Pca2₁ ZrO2 with Sr on 6.25% and W on 6.25% of the cation sites (stress-free, one quasi-random Zr28Sr2W2O64 cell, uniform polarization reversal with oxygen crossing the cation planes, through Pbcm) was studied in HSE06 on r2SCAN+rVV10 geometries, where its theoretical band gap (at the transition state) equals 3.91 eV.
The Ti interstitial in ZB GaAs (charge +2, spin 1, about C3v symmetry, nucleus: As with 4 Ga at 2.49 to 2.56 Å and 1 Ti at 2.80 Å, 2.8 Å from the atom with the most spin, mean of 3 alike) was studied in HSE06 (remark: the isotropic part lacks core polarization; in a test radical the isotropic part was over 25% off the all-electron value), where its principal HFCC A(⁷⁵As), smallest in magnitude equals -1.64 MHz, its intermediate-magnitude principal value of the ⁷⁵As hyperfine tensor equals -10.2 MHz and its principal HFCC A(⁷⁵As), greatest in magnitude equals -16.0 MHz.
Within rev-vdW-DF2, an ordered monolayer of the phosphonic acid C12H24F3O3P (R-PO(OH)2 → RPO3H* + ½ H2, R = 12,12,12-trifluorododecyl) on bare Pt(111) substrate (4.28 molecules per nm², 2 per cell) (remark: this kind of calculation missed its lab check) is found to have a coating thickness t (highest atom of the surface before coating to highest atom of the monolayer, H ignored) of 16.3 Å.
Within TASK, a V_S–F complex near the a-Al2O3/1L-MoS2 interface (1.5 Å into the monolayer MoS2 from interface 1) (remark: one site in one model; the same calculation in HSE06 missed its lab check) is found to have a Fermi level at the +1/0 charge-state crossover, relative to the monolayer MoS2 VBM of 1.41 eV.
An N atom (in C4H12N2Si; bonded to 2 C and Si) of reacted SiH2(NMe2)2 (split into C4H12N2Si (on Ir) and 2 × H (on Ir)) on bare Ir(111) (coverage 0.98 per nm²) was studied in PBEsol ΔSCF on r2SCAN+rVV10 geometries (remark: not checked against measurements; other products may be lower), where its core-level N 1s binding-energy shift (relative to N bonded to 2 C and Si in gaseous SiH2(NMe2)2, after adding the adsorbate-free surface's work function) equals -0.20 eV.
Within rev-vdW-DF2, the band of the Si-O stretch of OH bonded to Si (mixed with the motion of the slab's own bonds; 2 modes per cell) at the reacting site before the step O-HfBr3* + H → O-HfBr2* + HBr (earlier: HfBr4 binds at O-H and loses Br as HBr) on α-cristobalite SiO2(101) with 4.9 single silanols per nm² (1.6 nm² cell) (remark: not checked against measurements) is found to have an IR intensity per cell from the dynamic dipole normal to the surface of 22 km/mol.
Within r²SCAN, an In atom (bonded to 5 O; 3.75 Å from the defect) at an O vacancy with one H 3.8 Å away (charge -1; as H on metal; the missing O was bonded to 3 In; the metals nearest to the vacant site are In at 1.8 Å, In at 1.9 Å, In at 2.2 Å, In at 3.5 Å and In at 3.5 Å) in amorphous In2O3 (remark: not checked against measurements; a learned potential made the glass; it may ionize in a larger cell; metals trap two of the electrons, and in HSE06 such forms are almost never as stable as charge +1; without the cell's charged background, about 0.2 eV higher per unit of positive charge; with the core hole its sign may differ) is found to have an In 1s binding energy shift without final-state effects, relative to the In average in the defect-free film of 0.27 eV and a ΔEB(In 1s, initial state) with respect to the same site in the defect-free cell of -0.12 eV.
Within r2SCAN molecular dynamics, a lattice B atom given an initial recoil energy in BN (space group F-43m, cubic) (bonded to 4 N, 184-atom cell at 0 K, kicked about 3° off [-1-1-1], 68° from pointing at a bonded neighbour, on a line that passes 0.2 Å from the N atom 4.7 Å ahead) (remark: not checked against measurements; from the kinematics of one head-on collision with a free atom) is found to have a threshold H ion energy for any lasting displacement damage of 189 eV, a threshold He ion energy for any lasting displacement damage of 74.8 eV, a threshold B ion energy for any lasting displacement damage of 59.0 eV, a threshold F ion energy for any lasting displacement damage of 63.8 eV, a threshold Ar ion energy for any lasting displacement damage of 88.0 eV and a threshold As ion energy for any lasting displacement damage of 134 eV.
Within r²SCAN, an unsupported (0001) film with a thickness of 2.23 nm, made of Re (space group P63/mmc, hexagonal) (10 atomic layers) (remark: not checked against measurements) is found to have an energy per atom relative to the bulk crystal at 0 K of 0.225 eV per atom and a surface excess energy based on nominal area at 0 K of 2.74 J m-2.
Within PBEsol at r2SCAN's lattice, O at the F position in alpha-CaF2 (charge -1, Td symmetry) is found to have an average O–Ca bond length over 4 bonds to the defect O of 2.208 Å.
Within r²SCAN, (Zn, Ti)-codoped w-Al0.67Sc0.33N with Zn on 8.33% and Ti on 8.33% of cation sites (stress-free, one quasi-random Al24Sc16Ti4Zn4N48 cell, uniform polarization reversal through the layered hexagonal structure) (remark: not checked against measurements) is found to have a switching barrier Eb of 56.4 meV per formula unit, a total energy change on polarization reversal with the dopant configuration frozen of 10.8 meV per formula unit and a Ps along c (ΔP/2) of 104.2 μC/cm2.
Within harmonic transition-state theory on rev-vdW-DF2, bond cleavage in adsorbed SiH3N(C(CH3)(NCH(CH3)2))(CH(CH3)2) yielding the adsorbates SiH2N(C(CH3)(NCH(CH3)2))(CH(CH3)2) and H on CoSi2(110) with mixed Co/Si termination (remark: this method missed its lab check on barriers; a lower, chelated state may have been missed; it probably has a faster way to split) is found to have a decadic logarithm of the forward rate coefficient in s⁻¹ at 200 °C of 8.9, a decadic logarithm of the forward rate coefficient in s⁻¹ at 300 °C of 9.9 and a decadic logarithm of the forward rate coefficient in s⁻¹ at 400 °C of 10.6.
Within LAK on r2SCAN geometries, an In atom (bonded to 5 O; 3.83 Å from the defect) at an O vacancy (charge +2; the missing O was bonded to 2 In and 1 Ga; nearest metals Ga at 2.1 Å, In at 2.3 Å, In at 2.4 Å, In at 3.4 Å and In at 3.6 Å) in amorphous In-Ga-O with In:Ga = 2:1 (remark: such values missed their lab check, which had only other elements; a learned potential made the glass) is found to have a ¹¹⁵In quadrupolar coupling constant C_Q of -182 MHz.
an antipolar Pbca Hf0.5Zr0.5O2 (001) slab in vacuum (6 cation layers) (indexed on a 10.0 × 5.2 × 5.1 Å cell, Hf and Zr in alternate planes, bare, doped with 2 Gd for Hf and 1 O vacancy per 53 Å² cell, dopants in the second cation layer) was studied in r2SCAN+rVV10 (remark: not checked against measurements; includes a lasting rearrangement of the host), where its site-averaged gadolinium effective coordination number equals 7.85, its mean Gd–ligand bond length equals 2.385 Å, its average Bader charge of Gd equals 2.13 e, its shortest interatomic distance d(Gd–Gd) equals 4.52 Å, its minimum distance between Gd and the oxygen vacancy equals 1.36 Å and its average bond vector change in regions remote from the dopants equals 0.03 Å.
a single Ti adatom on free-standing pristine monolayer 1H-WSe2 under 4% biaxial tensile strain was studied in r2SCAN+rVV10 (remark: this method missed its lab check; at its deepest site the atom has taken the place of one W, which it pushed off), where its adsorption energy at the most stable site, relative to the isolated atom (positive = bound) equals 3.89 eV and its most favorable site energy measured from bulk titanium equals 0.99 eV.
Within r2SCAN+rVV10, interstitial Ta in cristobalite-like GeSe2 (space group I-42d) is found to have a r_min(Ta–Se), charge state q = +3 of 2.52 Å, a r_min(Ta–Se), charge state q = +2 of 2.44 Å, a r_min(Ta–Se), charge state q = 0 of 2.49 Å, a r_min(Ta–Se), charge state q = -2 of 2.51 Å and a r_min(Ta–Se), charge state q = -3 of 2.51 Å.
Within ωB97M-V/SMD//B3LYP-D4, the first intermediate of Si-N bond cleavage by OH⁻ in the silicon nitride cluster model Si(NH2)3-NH2 in aqueous solution (4 further explicit waters, etchant at 1 mol/L, associative path; at this point: adduct) is found to have a bond order (Wiberg) of the Si–N linkage to the departing fragment of 0.57, an IAO-derived charge of the silicon center of 1.69 e, a leaving N atom charge (IAO) of -0.98 e and a new-bond Si–O Wiberg index of 0.49.
An O atom (bonded to 3 Ga; 3.78 Å from the defect) at interstitial H (charge +1; as a hydroxyl; nearest metals Ga at 2.4 Å, Zn at 2.5 Å, Ga at 2.6 Å, Ga at 3.0 Å and Ga at 3.1 Å) in amorphous Ga-Zn oxide (Ga:Zn = 2:1) was studied in HSE06 on r2SCAN geometries (remark: such values missed their lab check; a learned potential made the glass), where its C_Q (e²qQ/h) of ¹⁷O equals 5.72 MHz.
gaseous Mo(N(CH3)2)Br3 was studied in PW6B95-D3(BJ)//ωB97X-D3(BJ) (remark: the singlet is spin-contaminated, so the true gap may be twice this), where its singlet–triplet gap (ES − ET) equals 26.3 kJ/mol.
gaseous GaH2(OtBu) (name: (tert-butoxo)dihydridogallium) was studied in binary-encounter-Bethe (BEB) theory on G0W0 levels//ωB97X-D3(BJ) (remark: not checked against measurements), where its electron energy at which the ionization cross section peaks equals 76 eV.
Within HSE06, an interfacial N dangling bond backed by three Ga, with F added, in Al2O3/Al0.25Ga0.75N(0001) (1.2 Å into the Al0.25Ga0.75N from interface 2, the N face, (000-1), of Al0.25Ga0.75N against Al2O3) (remark: one site in one model; the passivant doesn't stay bonded at the defect; the defect moves or rebonds away from this site; its depth differs with its charge) is found to have a total spin moment in charge state -2 of 0.00 Bohr magnetons, a d_min of the F atom (bond to Al, q = -2) of 1.850 Å and an IAO partial charge on F (charge state -2) of -0.52 e.
H_i near the o-HfO2(100)/a-SiO2 interface (1.9 Å into the amorphous SiO2 from interface 1, bonded to 1 O at charge +1, bonded to 1 Si at charge -1) was studied in HSE06 (remark: one site in one model; a metastable level; the H stays a proton, with its electrons on the stack's own atoms; this method missed its lab check; includes rebonding), where its vertical 0→+1 CTL above the VBM of o-HfO2 equals 3.08 eV, its Franck-Condon shift in the final state of the 0 → +1 charge transition equals 2.63 eV and its ΔQ (+1/0) equals 9.4 amu^½ Å.
Cu(P(CH3)3)(acac) adsorbed on Al-terminated θ-CuAl2(001) precovered with 1.6 acac per nm² (1.83 nm² cell, acac: acetylacetonate) was studied in RPBE//rev-vdW-DF2 (remark: the same calculation in rev-vdW-DF2 missed its lab check on clean surfaces; the surface itself rearranges; an adsorbed state may be short-lived; it may split as it lands; a bond is so stretched that an adsorbate may be little more than its pieces), where its change in adsorption energy relative to the clean surface (positive = weaker binding) equals 0.78 eV.
An In atom (with a share of the trapped electrons; neighbours O at 2.09, 2.13, 2.16 and 2.33 Å; nearest metal In at 3.02 Å; 4.16 Å from the defect) at interstitial H (charge -1; as a hydroxyl; nearest metals Ga at 2.3 Å, In at 2.6 Å, In at 2.7 Å, Ga at 2.7 Å and Ga at 2.7 Å) in amorphous In-Ga-O with In:Ga = 1:1 was studied in r²SCAN (remark: not checked against measurements; a learned potential made the glass; metals trap two of the electrons, and in HSE06 such forms are almost never as stable as charge +1; includes a lasting rearrangement of the glass; without the cell's charged background, about 0.2 eV higher per unit of positive charge; with the core hole its sign may differ), where its In 1s binding energy shift without final-state effects, relative to the In average in the defect-free film equals 0.08 eV and its ΔEB(In 1s, initial state) with respect to the same site in the defect-free cell equals 0.42 eV.